Mn2Ga2AlIn (space group Pmm2, orthorhombic) (Pmm2 order with 100% unlike pairs) was studied in r2SCAN (remark: doubtful), where its ΔE relative to the Amm2 configuration equals 2.569 meV atom⁻¹. Within rev-vdW-DF2, Ta2W2S7Te (space group P3m1, trigonal) is found to have a density of states within about 0.4 eV of the Fermi energy of 0.403 states/eV per atom. Within optB88-vdW, LaPtGaO6 (space group P312) is found to have a ΔEf of -1.8 eV/atom. WMoO6 (space group R3m, rhombohedral) (-0.5% biaxial strain in the (0001) plane) was studied in PBEsol (remark: doubtful), where its directional harmonic mean hole mass ⟨1/mh*⟩⁻¹ equals 1.712 m0. Within PET-OMat-S (machine-learned potential), Cs2HfCl4Br2 (space group C2/m, monoclinic) is found to have a V/N of 36 Å^3/atom. Cd2CuC10N4O8H14Cl4 (space group P-1, triclinic) was studied in r2SCAN+rVV10, where its magnetic moment equals 0.0 μ_B/atom. Within PBEsol, In3AlO6 (space group Cmc21) (on the lattice of Lu3AlO6) (remark: doubtful: the gap is so narrow that the bands may be inverted) is found to have a directional harmonic mean hole mass ⟨1/mh*⟩⁻¹ of 1.828 m0. Lu2SiSe (space group R-3m) was studied in HSEsol+SOC, where its density of states within about 0.2 eV of the Fermi energy equals 0.143 states/eV per atom. Pb5Te2I6 (space group C2/m, monoclinic) was studied in rev-vdW-DF2, where its conduction-band effective mass equals 0.49 m0. MgSn3O4 (space group P4mm, tetragonal) (at 1 GPa) was studied in revTPSS, where its calculated Eg equals 0.7 eV. Within PET-OMat-S (machine-learned potential), Zr4Hg (space group C2/m, monoclinic) is found to have a bulk modulus B of 86 GPa. Within SevenNet-0 (machine-learned potential), LiCo2Si (space group Fm-3m, cubic) is found to have a ΔEf of -0.4 eV/atom.